Within HISS, interstitial H near the Al2O3/In-terminated InAs(001) interface (7.1 Å into the InAs from interface 1, the upper cation-terminated (001) face of InAs against Al2O3, bonded to 1 As at charge +1, bonded to 1 In at charge -1) (remark: one site in one model; one charge is only metastable; the same calculation in HSE06 missed its lab check) is found to have a transition level above valence band of InAs (+1/0) of 1.57 eV.
Within r2SCAN meta-GGA, In on As's site near the interface of HfO2 on In-terminated InAs(001) (8.2 Å into the InAs from interface 1, the upper cation-terminated (001) face of InAs against HfO2, at a site bonded to 4 In) (remark: one site in one model; one charge is only metastable; includes a wider rearrangement of the stack; not converged with the cell's size; the same calculation in HSE06 missed its lab check) is found to have a transition level above valence band of InAs (+3/+2) of -0.44 eV.